DFT results

| Crystal | Symmetry | Functional | Formation energy [eV per atom] |
|---|---|---|---|
| KBa2AcO4 | P2/m, No. 10 | r2SCAN meta-GGA | -2.71 |
| Ba6AgGa2 | Immm, No. 71 | r2SCAN meta-GGA | -0.23 |